Calculated properties

## Cl7 Ga2 K1 (Pna2₁)
r2SCAN+rVV10 results
remark: without LO-TO splitting
highest Γ-point phonon frequency: 419 cm⁻¹

## Mn2 Se6 V1 (C2/m), T = 300 K
r2SCAN+rVV10 results
median phonon group velocity (heat-carrying modes, κ_max direction): 1.9 km s⁻¹
median lifetime of heat-carrying phonons along the direction of highest thermal conductivity: 10 ps

## In2 Mg2 S4 Se1 (P3̄m1)
r2SCAN+rVV10 results
upper limit of the phonon spectrum: 406 cm⁻¹
phonon band center: 198 cm⁻¹
Debye temperature from the first moment of the phonon density of states: 381 K
largest phonon DOS gap: 32 cm⁻¹
zero-point vibrational energy (ZPVE): 36.9 meV/atom
specific heat at constant volume at 298 K: 0.422 J/(g K)

## La2BiO5 (C2)
r2SCAN results
remark: signs depend on the cell's orientation
piezoelectric polarisation per unit strain, e14: -0.08 C/m²
piezoelectric polarisation per unit strain, e16: -0.24 C/m²
piezoelectric polarisation per unit strain, e21: 0.21 C/m²
piezoelectric polarisation per unit strain, e22: -0.60 C/m²
piezoelectric polarisation per unit strain, e23: 0.22 C/m²
piezoelectric polarisation per unit strain, e25: -0.03 C/m²

## Cd1 Cu2 O4 (I4₁/a), p-type transport
HSE06 + spin-orbit coupling results
absolute Seebeck coefficient S(T = 300 K) at doping level N = 1e+18 cm⁻³: 682 μV/K
absolute Seebeck coefficient S(T = 300 K) at doping level N = 1e+19 cm⁻³: 484 μV/K
absolute Seebeck coefficient S(T = 300 K) at doping level N = 1e+20 cm⁻³: 288 μV/K
absolute Seebeck coefficient S(T = 300 K) at doping level N = 1e+21 cm⁻³: 115 μV/K

## C3 Ga1 N1 Si3 (Pm)
r2SCAN results
maximum longitudinal piezoelectric modulus e: 0.47 C/m²
highest longitudinal piezoelectric charge constant d: 1.0 pC/N
maximum shear piezoelectric coefficient d: 1.6 pC/N
magnitude of the hydrostatic piezoelectric coefficient d_h: 0.4 pC/N
maximum g_33 over all directions: 10.0 mV m/N
highest electromechanical coupling constant K² (thickness mode): 0.4 %

## Cl4 Gd1 Li1 (I4₁/a)
r2SCAN and HSE06 results
ε(0): 9

## S2 Se1 Zr1 (P2₁/m)
r2SCAN+rVV10 and r2SCAN results
effective LO phonon energy ħω_LO: 32 meV

## As2 Ca1 Mg2 (P3̄m1)
HSE06 + spin-orbit coupling results
carrier concentration n = p in the undoped material at 900 K: 9.1e+14 per cm³

## Ba2Ge (Pnma), at 300 K
r2SCAN results
Λ_median of heat-carrying phonons: 13 nm
median phonon group velocity (heat-carrying modes): 1.3 km s⁻¹
median heat-carrier lifetime: 9.1 ps

## Nb4 O15 Sr5 (P3̄c1), T = 300 K
r2SCAN results
Λ_median of heat-carrying phonons: 9.7 nm
median phonon group velocity (heat-carrying modes): 2.6 km s⁻¹
median heat-carrier lifetime: 4.8 ps

## NaFeGe₂O₆ pyroxene
r2SCAN+U results
RMS atomic displacement (Ge, a axis, 298 K): 0.065 Å
root-mean-square displacement of germanium atoms along b at 298 K: 0.074 Å
square root of the c-axis mean-square displacement (MSD) of Ge at 298 K: 0.069 Å
RMS atomic displacement (O, a axis, 298 K): 0.086 Å
root-mean-square displacement of oxygen atoms along b at 298 K: 0.100 Å
square root of the c-axis mean-square displacement (MSD) of O at 298 K: 0.094 Å

## zinc orthosilicate phase IV
r2SCAN results
frequency of the most intense IR-active phonon: 903 cm⁻¹
IR intensity of the most intense mode: 775 km/mol
total IR intensity: 4121 km/mol
wavenumber of the highest-lying longitudinal polar phonon: 1005 cm⁻¹

## Mn2FeCr3O8 (R-3m), at 600 K
r2SCAN+U results
phonon thermal conductivity along the a axis: 11 W/m-K
LTC along the b-axis: 11 W/m-K
κ_L along c: 11 W/m-K

## Na2 O3 Pt1 (Fddd), conduction-band electrons
r2SCAN + spin-orbit coupling results
maximum power factor divided by relaxation time at room temperature: 11 ×10¹⁰ W/(m K² s)
maximum power factor divided by relaxation time at 600 K: 20 ×10¹⁰ W/(m K² s)
maximum power factor divided by relaxation time at 900 K: 22 ×10¹⁰ W/(m K² s)

## iron(II) diphosphate (Fe₂P₂O₇) (P1̄)
r2SCAN+U and HSE06 results
high-frequency dielectric constant: 2.99
ionic permittivity: 6.72
optical refractive index: 1.73
optical anisotropy Δn: 0.030
sub-gap reflectivity R: 0.072
high-frequency polarizability α_∞: 11.7 Å³ per formula unit

## La1 Mg1 O6 Sr1 Ta1 (Pc), T = 600 K
r2SCAN results
third-order anharmonic force in classically sampled thermal configurations as a percent of the harmonic force: 20
Γ_4ph as a percentage of Γ_total for heat-carrying phonons: 11
wave-like tunneling share of κ_L in percent: 34

## CaAgAs (P-62m), electrons
r2SCAN + spin-orbit coupling results
remark: The undoped crystal's own electrons and holes change the coefficient by 10 μV/K or more up to 10¹⁸ per cm³ at 300 K, up to 10¹⁹ at 600 K and up to 10¹⁹ at 900 K, and the second set's often at heavier doping and lower temperature too. Those values, of which some even have their sign reversed, hang on the gap, and on giving electrons and holes the same relaxation time. r2SCAN usually makes a gap too narrow. HSE06 gives these bands a gap of 0.07 eV
absolute Seebeck coefficient S(T = 900 K) at doping level N = 1e+18 cm⁻³: 22 μV/K
absolute Seebeck coefficient S(T = 900 K) at doping level N = 1e+19 cm⁻³: -22 μV/K
absolute Seebeck coefficient S(T = 900 K) at doping level N = 1e+20 cm⁻³: -90 μV/K

## silver dinitrate (Ag(NO₃)₂) (C2/c)
r2SCAN+rVV10 results
remark: has imaginary modes; without LO-TO splitting
highest Γ-point phonon frequency: 1549 cm⁻¹

## Ca2NBr (R-3m)
HSE06 results
high-frequency dielectric constant: 4.38
optical refractive index: 2.09
optical anisotropy Δn: 0.014
sub-gap reflectivity R: 0.125
high-frequency polarizability α_∞: 10.3 Å³ per formula unit

## Ga1 Mo4 Se4 Te4 (F4̄3m)
r2SCAN results
magnetization M: 0.1 μB/atom

## Cu2 O4 Sr1 (I4₁/a)
r2SCAN results
square root of the per-axis mean-square displacement (MSD) of Sr at 0 K: 0.039 Å
square root of the per-axis mean-square displacement (MSD) of Cu at 0 K: 0.037 Å
square root of the per-axis mean-square displacement (MSD) of O at 0 K: 0.055 Å

## HgCdSe2 (P3m1)
r2SCAN+rVV10 results
atomic volume: 29 Å³ per atom

## Mg1 N2 Ti1 (Pnma)
HSE06 + spin-orbit coupling results
intrinsic S at 900 K: 281 μV/K